At the HSE06 level, Sn3Ge2S10 [P-3m1, No. 164] (-1.6% (0001) biaxial strain) shows a calculated smallest direct gap of 1.841 eV.
According to LDA, Cd3SnS3Se [R3m, No. 160] (fixed Pb3SnS3Se cell) has a calculated smallest direct gap of 0.403 eV.
At the SG4 level, LiSrP [P-6m2, No. 187] (-1.2% (11-20) biaxial strain) shows a calculated smallest direct gap of 0.973 eV.
At the HSE12+SOC level, GaOF [R3m, No. 160] (pressurized to 6 GPa) shows a calculated smallest direct gap of 6.222 eV.